diamond cubic Si, oxygen–indium defect pair (O_i–In_Si), charge +1; r2SCAN (remark: such values missed their lab check; one k-point can split like atoms by about 0.3 eV; the frozen core may make Si's shifts 10 to 20% too large); Si 2p core-electron binding energy shift ΔCEBE referenced to defect-free bulk (initial-state model, mean of 2 atoms at a distance of 3.7 Å from the defect centre) 0.08 eV; Si 2p core-electron binding energy shift ΔCEBE referenced to defect-free bulk (initial-state model, mean of 2 atoms at a distance of 4.1 Å from the defect centre) 0.37 eV; Si 2p core-electron binding energy shift ΔCEBE referenced to defect-free bulk (initial-state model, mean of 2 atoms at a distance of 4.6 Å from the defect centre) 0.19 eV; Si 2p binding energy shift relative to defect-free bulk in the initial-state approximation (single atom 4.7 Å from the defect centre) 0.27 eV; Si 2p binding energy shift relative to defect-free bulk in the initial-state approximation (single atom 4.9 Å from the defect centre) 0.51 eV; Si 2p core-electron binding energy shift ΔCEBE referenced to defect-free bulk (initial-state model, mean of 2 atoms at a distance of 5.2 Å from the defect centre) 0.39 eV
zinc blende Si0.5Ge0.5, oxygen in an interstitial position (O_i), an ordered alloy, charge 0; r2SCAN (remark: such values missed their lab check; one k-point can split like atoms by about 0.3 eV; the frozen core may make Si's shifts 10 to 20% too large); Si 2p binding energy shift relative to defect-free bulk in the initial-state approximation (single atom 4.9 Å from the defect centre) -0.14 eV
4H-SiC (P63mc), Si on C's site next to interstitial H, 4H polytype, charge -1, on the C site with 4 Si at 1.89 Å; r2SCAN (remark: such values missed their lab check; the frozen core may make Si's shifts 10 to 20% too large); Si 2p binding energy shift relative to defect-free bulk in the initial-state approximation (single atom 4.3 Å from the defect centre) -0.29 eV
alpha-quartz SiO2, fluorine–zirconium defect pair (F_i–Zr_Si), charge -1; r2SCAN (remark: such values missed their lab check); Si 2p binding energy shift relative to defect-free bulk in the initial-state approximation (single atom 3.0 Å from the defect centre) -1.37 eV; O 1s binding energy shift relative to defect-free bulk in the initial-state approximation (single atom 3.1 Å from the defect centre) -0.74 eV; oxygen 1s initial-state core-level shift (CLS) in binding energy with respect to the pristine crystal, for the one atom with the lower value among 2 inequivalent types 3.2 Å from the center of the defect -0.99 eV; initial-state ΔE_B(O 1s) w.r.t. perfect crystal (one atom at r = 3.2 Å from defect center, higher-valued of 2 site types at this r) -0.93 eV; Si 2p binding energy shift relative to defect-free bulk in the initial-state approximation (single atom 3.3 Å from the defect centre) -0.76 eV; O 1s binding energy shift relative to defect-free bulk in the initial-state approximation (single atom 3.4 Å from the defect centre) -0.81 eV
β-Si3N4 (P63/m, no. 176), vacancy on the silicon sublattice (V_Si), charge -2, on the N site with 3 Si at 1.73 Å; r2SCAN (remark: such values missed their lab check; the frozen core may make Si's shifts 10 to 20% too large); Si 2p binding energy shift relative to defect-free bulk in the initial-state approximation (single atom 1.6 Å from the defect centre) -0.66 eV; Si 2p binding energy shift relative to defect-free bulk in the initial-state approximation (single atom 2.0 Å from the defect centre) -0.57 eV; Si 2p core-electron binding energy shift ΔCEBE referenced to defect-free bulk (initial-state model, mean of 2 atoms at a distance of 3.2 Å from the defect centre) -1.94 eV; Si 2p core-electron binding energy shift ΔCEBE referenced to defect-free bulk (initial-state model, mean of 2 atoms at a distance of 4.1 Å from the defect centre) -1.93 eV
sinoite (Si2N2O), vacancy–boron defect pair (V_O–B_Si), charge -1; r2SCAN (remark: such values missed their lab check; the frozen core may make Si's shifts 10 to 20% too large); Si 2p binding energy shift relative to defect-free bulk in the initial-state approximation (single atom 2.3 Å from the defect centre) -2.31 eV; Si 2p binding energy shift relative to defect-free bulk in the initial-state approximation (single atom 2.9 Å from the defect centre) -0.54 eV; silicon 2p initial-state core-level shift (CLS) in binding energy with respect to the pristine crystal, for the one atom with the lower value among 2 inequivalent types 3.1 Å from the center of the defect -0.55 eV; initial-state Si 2p core-level binding energy shift relative to the pristine crystal, averaged over 2 atoms at 3.1 Å from the defect center (higher value of 2 inequivalent site types at that distance) -0.46 eV; Si 2p binding energy shift relative to defect-free bulk in the initial-state approximation (single atom 3.2 Å from the defect centre) -0.53 eV; Si 2p binding energy shift relative to defect-free bulk in the initial-state approximation (single atom 3.4 Å from the defect centre) -0.55 eV